When NbIBrCl2 (Immm) is calculated with r2SCAN+rVV10 shifted to the HSE06 gap, the refractive index for 589 nm light polarised parallel to the a-axis is 2.92, the refractive index for 589 nm light polarised parallel to the b-axis is 2.66 and the refractive index for 589 nm light polarised parallel to the c-axis is 2.50.
We ran r2SCAN+U shifted to the HSE06 gap on BaCuCrF7 (C2) and found that its refractive index at 589 nm nearly normal to the ab plane is 1.56, its refractive index for 589 nm light polarised parallel to the b-axis is 1.56 and its real part of the refractive index at 589 nm with the electric field 5° off the a axis is 1.57.
We ran r2SCAN+U shifted to the HSE06 gap on Tl2CdUBr8 (P2/m) and found that its real part of the refractive index at 589 nm with the electric field 42° off the a axis is 1.92, its refractive index for 589 nm light polarised parallel to the b-axis is 1.98 and its principal refractive index at 589 nm (axis inclined 45° to c) is 2.06.
We ran r2SCAN+rVV10 shifted to the HSE06 gap on FrNa2PS4 (I-42m) and found that its refractive index perpendicular to the c axis at 589 nm is 1.99 and its refractive index for 589 nm light polarised parallel to the c-axis is 1.98.
We ran r2SCAN+U shifted to the HSE06 gap on KLiMnO2 (C2/m) and found that its refractive index for 589 nm light polarised parallel to the a-axis is 1.82, its n (λ = 589 nm, E at 3° to b) is 1.84 and its refractive index at 589 nm nearly normal to the ab plane is 1.84.
When Ba(O2)F (Cm) is calculated with r2SCAN shifted to the HSE06 gap, the refractive index at 589 nm nearly normal to the ab plane is 1.69, the refractive index for 589 nm light polarised parallel to the b-axis is 1.77 and the real part of the refractive index at 589 nm with the electric field 3° off the a axis is 2.14.
When CsAg3S2 (C2/m) is calculated with r2SCAN shifted to the HSE06 gap, the refractive index at 589 nm nearly normal to the bc plane is 2.66, the refractive index for 589 nm light polarised parallel to the b-axis is 2.68 and the principal refractive index at 589 nm (axis inclined 3° to c) is 2.80.
We ran r2SCAN+rVV10 shifted to the HSE06 gap on Cd(C4H3N2Cl)2(SCN)2 (P-1) and found that its principal refractive index at 589 nm (axis inclined 52° to c) is 1.59, its n (λ = 589 nm, E at 52° to b) is 1.84 and its real part of the refractive index at 589 nm with the electric field 28° off the a axis is 2.11.
When AgPbUS4 (Imma) is calculated with r2SCAN+rVV10 shifted to the HSE06 gap, the refractive index for 589 nm light polarised parallel to the a-axis is 3.38, the refractive index for 589 nm light polarised parallel to the b-axis is 3.56 and the refractive index for 589 nm light polarised parallel to the c-axis is 3.90.
When C4H14MoN2S4 (P-1) is calculated with r2SCAN+rVV10 shifted to the HSE06 gap, the principal refractive index at 589 nm approximately along b* is 2.20, the principal refractive index at 589 nm (axis inclined 21° to c) is 2.28 and the real part of the refractive index at 589 nm with the electric field 13° off the a axis is 2.29.
We ran r2SCAN shifted to the HSE06 gap on PdCl3 (C2/c) and found that its principal refractive index at 589 nm (axis inclined 28° to c) is 2.22, its refractive index for 589 nm light polarised parallel to the b-axis is 3.39 and its real part of the refractive index at 589 nm with the electric field 39° off the a axis is 3.09.
When K2P2S6 (Immm) is calculated with r2SCAN+rVV10 shifted to the HSE06 gap, the refractive index for 589 nm light polarised parallel to the a-axis is 2.30, the refractive index for 589 nm light polarised parallel to the b-axis is 2.04 and the refractive index for 589 nm light polarised parallel to the c-axis is 2.27.
When Ba2LaBiO6 (I4/m) is calculated with r2SCAN shifted to the HSE06 gap, the refractive index perpendicular to the c axis at 589 nm is 2.08 and the refractive index for 589 nm light polarised parallel to the c-axis is 2.12.
We ran r2SCAN shifted to the HSE06 gap on CaCdSiO4 (Pnma) and found that its refractive index for 589 nm light polarised parallel to the a-axis is 1.73, its refractive index for 589 nm light polarised parallel to the b-axis is 1.75 and its refractive index for 589 nm light polarised parallel to the c-axis is 1.76.
When K2SrNpBr8 (P2/m) is calculated with r2SCAN+rVV10 shifted to the HSE06 gap, the real part of the refractive index at 589 nm with the electric field 36° off the a axis is 1.79, the refractive index for 589 nm light polarised parallel to the b-axis is 1.82 and the principal refractive index at 589 nm (axis inclined 36° to c) is 1.83.
When Sr2ZnSbAs (Cmc21) is calculated with r2SCAN+rVV10 shifted to the HSE06 gap, the refractive index for 589 nm light polarised parallel to the a-axis is 3.74, the refractive index for 589 nm light polarised parallel to the b-axis is 3.52 and the refractive index for 589 nm light polarised parallel to the c-axis is 3.77.
We ran r2SCAN shifted to the HSE06 gap on Li2CeMgSe4 (P2/m) and found that its real part of the refractive index at 589 nm with the electric field 34° off the a axis is 3.05, its refractive index for 589 nm light polarised parallel to the b-axis is 3.11 and its principal refractive index at 589 nm (axis inclined 15° to c) is 3.51.
When MnSn2Se3 (Pnma) is calculated with r2SCAN+rVV10 shifted to the HSE06 gap, the refractive index for 589 nm light polarised parallel to the a-axis is 4.68, the refractive index for 589 nm light polarised parallel to the b-axis is 4.38 and the refractive index for 589 nm light polarised parallel to the c-axis is 3.82.
When Cr2S3 (R-3c) is calculated with r2SCAN shifted to the HSE06 gap, the refractive index perpendicular to the c axis at 589 nm is 4.16 and the refractive index for 589 nm light polarised parallel to the c-axis is 4.72.
We ran r2SCAN shifted to the HSE06 gap on Rb4RuH6 (R-3c) and found that its refractive index perpendicular to the c axis at 589 nm is 1.95 and its refractive index for 589 nm light polarised parallel to the c-axis is 1.94.
We ran r2SCAN+U shifted to the HSE06 gap on Ca5Y7Al16Cr2Si2O48 (P1) and found that its principal refractive index at 589 nm (axis inclined 44° to c) is 1.81, its real part of the refractive index at 589 nm with the electric field 48° off the a axis is 2.01 and its n (λ = 589 nm, E at 40° to b) is 2.14.
When C16H17BrN2O4 (P-1) is calculated with r2SCAN+rVV10 shifted to the HSE06 gap, the n (λ = 589 nm, E at 29° to b) is 1.64, the real part of the refractive index at 589 nm with the electric field 3° off the a axis is 1.84 and the principal refractive index at 589 nm (axis inclined 25° to c) is 2.06.
When Li2PaF7 (C2/c) is calculated with r2SCAN shifted to the HSE06 gap, the refractive index for 589 nm light polarised parallel to the b-axis is 1.58, the real part of the refractive index at 589 nm with the electric field 26° off the a axis is 1.59 and the principal refractive index at 589 nm (axis inclined 57° to c) is 1.60.
We ran r2SCAN+rVV10 shifted to the HSE06 gap on Sr2CeHfAs4 (P2/m) and found that its refractive index for 589 nm light polarised parallel to the a-axis is 3.04, its refractive index for 589 nm light polarised parallel to the b-axis is 3.31 and its refractive index along c* at a wavelength of 589 nm is 3.27.
When NaLaGa4S8 (Fddd) is calculated with r2SCAN shifted to the HSE06 gap, the refractive index for 589 nm light polarised parallel to the a-axis is 2.47, the refractive index for 589 nm light polarised parallel to the b-axis is 2.38 and the refractive index for 589 nm light polarised parallel to the c-axis is 2.32.
We ran r2SCAN+rVV10 shifted to the HSE06 gap on SrSn3Br8 (R-3m) and found that its refractive index perpendicular to the c axis at 589 nm is 2.31 and its refractive index for 589 nm light polarised parallel to the c-axis is 2.22.
We ran r2SCAN shifted to the HSE06 gap on LiMnAlH6 (P21/c) and found that its refractive index for 589 nm light polarised parallel to the c-axis is 2.00, its refractive index for 589 nm light polarised parallel to the a-axis is 2.37 and its refractive index for 589 nm light polarised parallel to the b-axis is 2.42.
We ran r2SCAN+rVV10 shifted to the HSE06 gap on Sr2LaInTe4 (P2/m) and found that its refractive index n at 589 nm for polarisation normal to (100) is 3.09, its refractive index for 589 nm light polarised parallel to the b-axis is 3.19 and its refractive index for 589 nm light polarised parallel to the c-axis is 3.71.
We ran r2SCAN shifted to the HSE06 gap on CaPuO2(SeO3)2 (P-1) and found that its principal refractive index at 589 nm (axis inclined 22° to c) is 1.94, its real part of the refractive index at 589 nm with the electric field 17° off the a axis is 1.99 and its n (λ = 589 nm, E at 21° to b) is 2.06.
When K2UPuN4 (P2/m) is calculated with r2SCAN shifted to the HSE06 gap, the refractive index along c* at a wavelength of 589 nm is 2.30, the refractive index for 589 nm light polarised parallel to the b-axis is 3.55 and the refractive index for 589 nm light polarised parallel to the a-axis is 3.81.
When BiMgO(PO4) (P21/c) is calculated with r2SCAN shifted to the HSE06 gap + SOC, the principal refractive index at 589 nm (axis inclined 43° to c) is 1.90, the real part of the refractive index at 589 nm with the electric field 20° off the a axis is 1.95 and the refractive index for 589 nm light polarised parallel to the b-axis is 1.96.
We ran r2SCAN+U shifted to the HSE06 gap on Mg2MnO2(BO3) (Pbam) and found that its refractive index for 589 nm light polarised parallel to the a-axis is 1.88, its refractive index for 589 nm light polarised parallel to the b-axis is 1.76 and its refractive index for 589 nm light polarised parallel to the c-axis is 1.96. Measurements on Mg2MnO2(BO3) (Pbam) find a refractive index of 1.86 (fredrikssonite, at 589 nm, middle principal value).